{"compound": "La2Te4SO14", "space_group": "No. 2", "method": "r2SCAN shifted to the HSE06 gap", "optical absorption edge at 1 μm⁻¹ (direct transitions only) [eV]": 4.86, "computed absorption edge offset above Eg [eV]": 0.10, "optical absorption edge at 10 μm⁻¹ (direct transitions only) [eV]": 5.10, "589 nm absorption coefficient due to k-conserving transitions [per μm]": 0.00, "ideal solar cell efficiency for a 0.5 μm thick absorber with direct absorption only [%]": 0.0}
{"compound": "Mg3PdAu", "space_group": "No. 63", "method": "DFT (r2SCAN)", "remark": "metallic, and in good metals electrons carry most of the heat", "B/G": 2.36, "longitudinal sound velocity vL [km s⁻¹]": 4.07, "speed of sound (transverse waves) [km s⁻¹]": 2.12, "average speed of sound [km s⁻¹]": 2.37, "θ_Debye [K]": 272, "minimum lattice thermal conductivity [W m-1 K-1]": 0.69}
{"compound": "ZrCoNiIn", "space_group": "F-43m", "method": "DFT (r2SCAN)", "average volume per atom [A^3/atom]": 15.6}
{"compound": "Hf2Ta2Rh", "space_group": "No. 139", "method": "DFT (r2SCAN)", "Vzz(Hf) [×10²¹ V/m²]": -2.09, "η of the EFG at Hf": 0.00, "size of the Hf NMR quadrupolar coupling CQ [MHz]": 170, "highest ν_NQR(Hf) [MHz]": 36.5, "Vzz(Ta) [×10²¹ V/m²]": 20.4, "η of the EFG at Ta": 0.00}